Computed values

Task: estimate the r2SCAN+rVV10 result for Tl2GeTe5 (space group I4/mcm).
Answer: net magnetic moment μ 0.00 μB per atom

Q: What does r2SCAN+U give for alpha-trititanium pentaoxide?
A: The net magnetic moment μ is 0.00 μB per atom.

Task: estimate the r2SCAN meta-GGA result for ErPdHg (space group P-62m) (remark: 4f moments left out).
Answer: net magnetic moment μ 0.00 μB per atom

Q: What does r2SCAN meta-GGA give for LiSr2ReO6 (space group I4/m)?
A: The net magnetic moment μ is 0.00 μB per atom.